zircon-type hafnium silicate, Mn_Hf center, charge -1, spin 2, about C2v symmetry, nucleus: O with 1 Si at 1.63 Å, 1 Mn at 2.10 Å and 1 Hf at 2.21 Å, 2.1 Å from the atom with the most spin, mean of 2 alike by r2SCAN on HSE06 geometries (remark: the sign means little, as η is near 1) => ¹⁷O quadrupole coupling constant 3.37 MHz
hydroxylated alpha-Al₂O₃ (0001) carrying 15.3 × 10¹⁴ bridging OH/cm², band of the bend of OH bonded to two Al (mixed with the Mo-O stretch of O bonded to Al and Mo; the 2nd highest in wavenumber of 4 such; one mode per cell) at the reacting site after the step O-H* + MoCl5 → O-MoCl4* + HCl, 1.4 nm² surface cell by r2SCAN+rVV10 (remark: such values missed their lab check in r2SCAN+rVV10; the product may have lower forms) => ν̃_harm 928 cm⁻¹
a single Ti adatom at an A step (with a square microfacet) of Al(111) by RPBE (remark: the same calculation in r2SCAN+rVV10 missed its lab check on metal adatoms; the adatom is metastable, as it's lower once it enters or rearranges the surface) => E_ads(step foot) relative to the gas-phase atom (negative = exothermic) -4.043 eV
activated complex in the gas-phase protolytic reaction between Co(CH₂CHCH₂)(CO)₃ and H₂O₂ that yields Co(OOH)(CO)₃ and CH₃CHCH₂, on the singlet potential energy surface by ωB97X-D3(BJ) => r_H–C (forming bond) 1.43 angstrom, forming-bond H-C Mayer BO 0.48
Si(OEt)4 adsorbed on bare monoclinic HfO2(001), molecularly adsorbed at 0.95 per nm² by HSE06-D3//r2SCAN+rVV10 (remark: not checked against measurements; partly dissociated, with a bond stretched by over 18%; the surface is metastable, as it has a lower form; at best metastable, as a reacted form is lower in r2SCAN+rVV10) => adsorption energy, negative when adsorption is favourable -3.73 eV
an O vacancy near the interface of amorphous ZrO2 on amorphous Al2O3, 0.0 Å into the amorphous Al2O3 from interface 1, at a site bonded to 2 Al + 1 Zr by HSE06 hybrid DFT (remark: one site in one model; the glass itself may hold the carrier; not converged with the cell's size; an unsure charge correction; this method missed its lab check; includes rebonding) => vertical CTL (0 → +1) referenced to the VBM of a-ZrO₂ 2.37 eV, E_relax after vertical transition (0 → +1) 2.52 eV, ΔQ between the relaxed geometries of charge states +1 and 0 21.1 amu^½ Å
amorphous Ga-Zn-O with Ga:Zn = 5:1, O atom (neighbours Ga at 1.89 Å (which has 4 O), Ga at 1.92 Å (5 O), Ga at 1.94 Å (5 O)), melt-quench model no. 7, without defects, 1 eV smearing, energy calibration from the experimental ZnO peak position by LAK with a full core hole on r2SCAN geometries (remark: such values missed their lab check; a learned potential made the glass) => onset energy of the oxygen K-edge NEXAFS spectrum at the 0.25 Mb level 532.69 eV, intensity-weighted mean energy of the O K-edge absorption (528–548 eV) 538.77 eV, energy of the 1st of 3 peaks in the oxygen K-edge X-ray absorption spectrum 534.1 eV, E_peak (O K-edge XAS, 2nd of 3 peaks) 539.1 eV, O K-edge absorption peak energy (3rd of 3 peaks) 545.2 eV
α-gallium nitride, Wᵢ center, charge +1, spin 1/2, about Cs symmetry, nucleus: Ga with 4 N at 1.89 to 1.98 Å and 1 W at 2.71 Å, 2.71 Å from the atom with the most spin by r2SCAN on HSE06 geometries => integrated spin magnetization in the atom's Voronoi volume 0.018 electrons
uncovered β-Mo₂N (001) surface, ordered monolayer of the thiol C18H38S (R-SH → RS* + ½ H2, R = octadecyl) by rev-vdW-DF2 (remark: not checked against measurements; r2SCAN+rVV10's magnetism here may be an artefact; the uncoated surface has a lower, rebuilt form; a small difference, which magnifies errors) => reaction energy per additional molecule as coverage goes from 3.69 to 5.54 nm⁻² (negative if favourable) -3.0 eV
elementary step CH₃CNCH* → CH₂CNCH* + H* at the Co/Si-terminated (110) surface of CoSi₂ by rev-vdW-DF2 (remark: not checked against measurements) => reaction energy for separately adsorbed reactants and products 0.28 eV
cubic BN (F-43m) with C on 6.25% of the N sites (5.3×10²¹ cm⁻³), periodic array of neutral dopants, at the undoped r2SCAN lattice, no spin-orbit coupling by LAK on r2SCAN geometries (remark: the same calculation in HSE06 missed its lab check) => calculated ΔE_g on doping (host-like band edges) -0.354 eV
N-for-O substitution in amorphous In-Ga oxide with 1 In to every 5 Ga, at an O site with original Ga–O bond lengths of 1.84, 1.90 and 1.98 Å by r2SCAN meta-GGA (remark: a learned potential made the glass; not checked against measurements, and a related check on crystals missed; one site in one model; includes a lasting rearrangement of the glass) => V_O filling energy per ½N₂ (charge +2 vacant, -1 occupied, ε_F at the CBM, negative if energy is released) 0.55 eV
aqueous oxidation of the Ge-Si bond of Ge(OH)-Si at a corner of a ten-atom cage cut from silicon and capped with H, as on a (111) face, with Si elsewhere (a cluster model of SiGe) by peracetic acid, 1 M etchant, +3 explicit H2O, multi-step oxidation by ωB97M-V/SMD//B3LYP-D4 (remark: this method missed its lab check) => ΔG_RC relative to isolated reactants (T = 25 °C) 12.6 kJ mol⁻¹, relative Gibbs energy of TS1 (Si-O formation, 25 °C, separated reactants taken as zero) 77.3 kJ mol⁻¹, ΔG (separated reactants → intermediate, bond uncleaved, T = 25 °C) 53.3 kJ mol⁻¹, Gibbs energy of the second transition state relative to the separated reactants (Ge-O forms, Ge-Si breaks and O-O breaks, 25 °C) 73.3 kJ/mol, Gibbs free energy of the product complex relative to the separated reactants at 25 °C -411.6 kJ mol⁻¹
hexagonal La2O3 (space group P-3m1), Zr on La's site next to interstitial H, charge 0, on the O site with 4 La at 2.37 to 2.45 Å by r2SCAN meta-GGA => Q_O (Bader, single atom at r = 1.2 Å from the defect centre) -1.37 e, Q_La (Bader, single atom at r = 1.9 Å from the defect centre) 2.07 e, Q_O (Bader, single atom at r = 2.0 Å from the defect centre) -1.36 e, average Bader charge of 2 O atoms 2.8 Å from the defect center -1.38 e, average Bader charge of 2 O atoms 3.1 Å from the defect center -1.35 e, average Bader charge of 3 La atoms 3.3 Å from the defect center 2.08 e
non-polar orthorhombic (Pbcn) Hf0.75Zr0.25O2 with Ti on 6.25% of the cation sites, stress-free, one quasi-random Hf23Zr7Ti2O64 cell by r2SCAN+rVV10 => mean net Bader charge of Ti 2.38 e, mean net Bader charge of Hf 2.74 e, mean net Bader charge of Zr 2.71 e, mean net Bader charge of O -1.35 e
cubic gallium arsenide, Te_As center, charge +1, atom: As with 4 Ga at 2.43 to 2.46 Å, 4.1 Å from the defect by r2SCAN ΔSCF (remark: such values missed their lab check; one k-point can split like atoms by about 0.3 eV) => As 3d binding energy shift with respect to the pristine bulk 0.27 eV, initial-state contribution to the As 3d core-level shift relative to the perfect crystal 0.27 eV, final-state relaxation contribution to the As 3d BE shift from the perfect-lattice value 0.00 eV
ordered Mg₀.₇₅Cd₀.₂₅Te (space group P4̄3m, No. 215), Si_Mg center, ordered alloy by r2SCAN+rVV10 => Q_Bader(Si), q = +2 0.90 e, Q_Bader(Si), q = +1 0.60 e, Q_Bader(Si), q = 0 0.50 e, Q_Bader(Si), q = -1 0.06 e
amorphous In-Ga-O with In:Ga = 1:2, O atom (bonded to 1 In and 2 Ga at 1.91 to 2.17 Å), non-defective cell, melt-quench realization 8 by HSE06 on r2SCAN geometries (remark: such values missed their lab check; a learned potential made the glass) => C_Q (e²qQ/h) of ¹⁷O 5.43 MHz
Nb(110) slab, initially bare, with S surface coverage of 13.0 atoms per square nanometre, reaction H2S(g) → S(surface) + H2(g), 0.92 nm² supercell by rev-vdW-DF2//r2SCAN+rVV10 (remark: r2SCAN+rVV10 missed its lab check; a rebuilt layer, which a real surface needn't reach) => ΔE_r averaged over coverage from 0 to this value -2.52 eV
(101) surface of α-cristobalite SiO₂ with 4.9 Q³ silanols/nm², band of the symmetric Ru-C stretch of CH bonded to two C and Ru (mixed with the skeletal bend at Ru bonded to seven C and O; one mode per cell) at the reacting site after the step O-H* + RuCpEt(CO)2 → O-Ru(C5H5)(CO)2* + C2H6, 1.6 nm² surface cell by rev-vdW-DF2 (remark: not checked against measurements; the product may have lower forms; less sure, as it couples to atoms that were held) => IR intensity per cell with the field normal to the surface 2.8 km/mol
reaction HCl + Sc(OH)₂(NHScF(OH)(H₂O))(H₂O) → Sc(OH)₂(NH₂)(H₂O) + ScFCl(OH)(H₂O) in water, 1 M undissociated species in pure water, implicit solvent only by ωB97M-V/C-PCM//B3LYP-D4 (remark: checked against only a few measurements) => Δ_rG(25 °C) -107.0 kJ mol⁻¹
LaF₃(0001) surface, ligand transfer F* + Al(NMe2)3 → NMe2* + AlF(NMe2)2, which hands NMe2 to a top La atom (originally bonded to 9 F), 1.33 nm² supercell by r2SCAN+rVV10 => new nitrogen–lanthanum bond length in the product 2.62 angstrom
Hf₀.₅Zr₀.₅O₂ (orthorhombic) between TiN(111) contacts, O atom (bonded to 2 Zr at 1.99 to 2.15 Å and 1 Ti at 2.09 Å; 3.0 Å from the defect's centre; 1.9 Å into the orthorhombic Hf0.5Zr0.5O2 from the electrode's outer plane that the polarization points towards) at interstitial H (1.8 Å into the orthorhombic Hf0.5Zr0.5O2 from the electrode's outer plane that the polarization points towards) in a stack by r2SCAN ΔSCF (remark: atoms' shifts narrowly missed their lab check; one small model of the interface; the stack's own moments are left out) => O 1s core-level shift relative to the same atom in the defect-free structure -0.56 eV
gallium oxide (space group C2/m, No. 12), monoclinic β-Ga₂O₃ type, a > c > b, β = 104°, under uniaxial compressive stress along [001] by r2SCAN meta-GGA (remark: past the first instability in r2SCAN) => deformation energy (12% compressive strain) 124.9 meV/atom, deformation energy (14% compressive strain) 174.8 meV/atom, deformation energy (16% compressive strain) 235.9 meV/atom, deformation energy (18% compressive strain) 309.9 meV/atom, deformation energy (20% compressive strain) 399.0 meV/atom, deformation energy (22% compressive strain) 505.7 meV/atom
aqueous In(OH)₂(H₂O)-PH₂ + HBr reaction (In–P cleavage, InP cluster model), 1 M pre-complexed etchant, +3 explicit H2O, new metal-ligand bond forms first by ωB97M-V/SMD//B3LYP-D4 (remark: this method missed its lab check; the metal has fewer neighbors than in many solids, so may react far more easily than its film; the metal may hold too few waters; ωB97M-V's barriers on metals are below measured ones) => Gibbs free energy barrier at 25 °C (largest rise from the reactants or any preceding minimum) 95.6 kJ mol⁻¹, log10(k_Eyring/s⁻¹) per bond at 25 °C with 1 mol/L pre-associated etchant -4.0
one Sr atom on free-standing graphene with a six-atom hole (one ring) whose 6 rim atoms each carry one F by RPBE on r2SCAN+rVV10 geometries (remark: the same calculation in r2SCAN+rVV10 missed its lab check) => transition-state energy relative to the isolated atom, for passage through the sheet -0.46 eV, transition-state energy of through-layer migration, adatom on the pristine layer as reference -0.09 eV
In₂O₃(111) (bixbyite, hydroxylated, bridging OH: 3.4 nm⁻²), surface In atom (bonded to 5 O; 1.4 Å below the adsorbate-free surface's top heavy atom) beside the adsorbed product of the step O-InMe2* + O3 → O-InMe(CH2-OOOH)* (earlier: InMe3 binds at O-H and loses Me as CH4), 0.56 nm⁻² coverage by r2SCAN ΔSCF on r2SCAN+rVV10 geometries (remark: its lab check passed, but had no case like this; its calibration, in a metal, may not carry over; the product may have lower forms) => binding energy E_b of the indium 3d5/2 level with respect to the vacuum level of the surface without adsorbates (calibrated to one measured line) 448.65 eV
gas-phase oxidative addition of HI to Ir(CH₂CHCH₂)(CO)₂ to form IrH(CH₂CHCH₂)I(CO)₂ by CCSD(T)//ωB97X-D3(BJ) (remark: the same calculation in ωB97M-V missed its lab check on activation energies; its basis overbinds saddles with such heavy atoms, so the barrier is probably too low) => ΔH‡(298 K) relative to separated reactants on the singlet surface -25.4 kJ mol⁻¹
F occupying the oxygen site in amorphous 1:2:1 In-Ga-Zn oxide, where the host O atom was bonded to Ga at 1.84 and 1.93 Å, to In at 2.10 Å and to Zn at 2.30 Å by HISS (remark: a learned potential made the glass; not checked against measurements; one site in one model) => Fermi level, counted upwards from the conduction band minimum, at which the ion takes two electrons and parts into a neutral O vacancy and a distant ion (charge +1) -0.11 eV
F/ZrN(100) with 14.3 F atoms nm⁻² adsorbed on the originally clean surface, reaction F(g) → F(surface), 0.84 nm² supercell by RPBE//r2SCAN+rVV10 (remark: not checked against measurements; a rebuilt layer, which a real surface needn't reach; the slab may be too thin) => ΔE_r averaged over coverage from 0 to this value -5.10 eV
amorphous In-Ga-Zn-O (In:Ga:Zn = 1:3:2), O atom (bonded to 2 Ga and 1 Zn; 3.11 Å from the defect) at an O vacancy with one H 3.9 Å away (charge -1; as H on metal; the missing O was bonded to 1 Ga and 3 Zn; the metals nearest to the vacant site are Ga at 1.6 Å, Zn at 1.6 Å, Ga at 2.0 Å, Ga at 3.2 Å and Ga at 3.3 Å) by LAK on r2SCAN geometries (remark: such values missed their lab check; a learned potential made the glass; it may ionize in a larger cell; metals trap two of the electrons, and in HSE06 such forms are almost never as stable as charge +1) => C_Q (e²qQ/h) of ¹⁷O -3.39 MHz
Ni2Al3 (space group P-3m1), Y migration by the vacancy mechanism, on Al's site, paired with a vacancy of Al by RPBE on r2SCAN geometries (remark: not checked against measurements; activation energies built on it missed their lab check) => E_m in the (001) plane 2.36 eV, upper limit on the migration energy for diffusion in all three dimensions 2.67 eV, maximum saddle-point energy of the dopant-moving jumps, with the lowest dopant–vacancy pair as zero 2.36 eV